Calculated properties

We ran r2SCAN+rVV10 on Ge2OF4 (Cc) and found that its mean Bader charge (Ge) is 2.08 e, its mean Bader charge (O) is -1.24 e and its mean Bader charge (F) is -0.73 e. When NbRuAs (F-43m) is calculated with r²SCAN, the mean Bader charge (Nb) is 1.33 e, the mean Bader charge (Ru) is -0.77 e and the mean Bader charge (As) is -0.56 e. When Ru5CuAl6 (Immm) is calculated with r²SCAN, the mean Bader charge (Ru) is -2.30 e, the mean Bader charge (Cu) is -0.60 e and the mean Bader charge (Al) is 2.01 e. When W2MoB (Cmcm) is calculated with r²SCAN, the mean Bader charge (W) is 0.32 e, the mean Bader charge (Mo) is 0.48 e and the mean Bader charge (B) is -1.11 e.